First-principles data

At the PBEsol+U level, the (100) surface of Ba2CuGe2O7 [P-421m] (12.7 Å film) shows an ionization energy of 4.0 eV.
According to r²SCAN, a GaB2P3(100) slab [Imm2, No. 44] (6.7 Å film) has an ionization energy of 5.7 eV.
At the SCAN+rVV10 level, S substituting for Br in a sheet of LaBrI2 (1 in 8) shows an ionization energy of 6.6 eV.
At the HISS level, a K2CdCl4(100) slab [C2/m, No. 12] (17.2 Å film) shows an ionization energy of 7.5 eV.
According to WC, an AgAt(110) slab [F-43m, No. 216] (9.4 Å film) has an ionization energy of 5.3 eV.
At the TPSS level, a GaAl3As3Sb(11-20) slab [P3m1, No. 156] (10.2 Å film) shows an ionization energy of 5.1 eV.
At the LDA level, an InAl2P2As(100) slab [I-4m2, No. 119] (8.0 Å film) shows an ionization energy of 5.6 eV.
At the HSE03 level, a HgZn2Se3(010) slab [Cc, No. 9] (18.5 Å film) shows an ionization energy of 6.0 eV.
According to PBEsol, the (010) surface of GeSi2 [P21/m] (7.8 Å film, hydrogen-capped) has an ionization energy of 4.6 eV.
According to HSE06, a Cd2ZnWO6(010) slab [P21/c, No. 14] (5.5 Å film) has an ionization energy of 7.3 eV.
At the PBEsol level, a CuTa2O6(001) slab [P-1, No. 2] (11.9 Å film) (remark: not the ground state) shows an ionization energy of 4.9 eV.
At the optB88-vdW level, a two-dimensional structure of Hf3Se4Te2 [C2/m, No. 12] (2 layers) shows an ionization energy of 5.2 eV.
At the HSE06 level, a hexagonal LaBr3(0001) slab (20.0 Å film) shows an ionization energy of 7.3 eV.
At the r2SCAN+D3(BJ) level, a two-dimensional structure of ZnB2C8N8 [P-3m1, No. 164] (2 layers) shows an ionization energy of 10.1 eV.
At the mBEEF level, a two-dimensional structure of TeAsCl [P63mc, No. 186] (2 layers) (remark: doubtful) shows an ionization energy of 7.5 eV.
According to r2SCAN+D3(BJ), a two-dimensional structure of PoBiBr [P3m1, No. 156] (1 layer) (remark: doubtful) has an ionization energy of 5.5 eV.